{"formula": "Sr3Te2S", "sg": "P-3m1", "xc": "HSE06 + spin-orbit coupling", "S (undoped, τ ∝ 1/DOS, 900 K) [uV/K]": -48}